First-principles data

compound & space group & case & method & calculated smallest direct gap [eV] \\
\hline
ScSb$_3$Se$_4$Te$_2$ & Cm & 2D sheet, 2L & r2SCAN+D3(BJ) & 0.361 \\
AgHS & Ama2 & - & PBEsol+D3(BJ) & 0.825 \\
MgGa$_2$SiAs$_4$ & I-42m & - & DFT (r2SCAN) & 1.181 \\
BaScAuSe3 & P21/m & (010) surface, 6.1 Å film & HISS & 2.168 \\